Simulation summary

formula  case  theory  remark  result
free-standing (001) slab of polar orthorhombic (Pca21) ZrO₂ with 2 cation layers  bulk P along [001], H₂O surface density of 2 per 27 Å² on each of the two faces  r²SCAN+rVV10  not checked against measurements; it may have no barrier to the lower form; only metastable  Δd_1,2/d_bulk (cation layers counted from the positive-polarization face) 2.3 %
freestanding (001)-oriented antipolar Pbca Hf₀.₅Zr₀.₅O₂ thin film with a thickness of 6 cation layers  alternating Hf/Zr planes, 2 F substituting for each of 2 O per 53 Å² per side, indexed to a 10.0 × 5.2 × 5.1 Å cell  r²SCAN+rVV10  not checked against measurements  bulk-referenced out-of-plane strain between cation planes 1 and 2 (labeled from the surface, two-face average) -2.7 %; bulk-referenced out-of-plane strain between cation planes 2 and 3 (labeled from the surface, two-face average) -0.2 %; bulk-referenced out-of-plane strain between cation planes 3 and 4 (labeled from the surface, two-face average) -0.3 %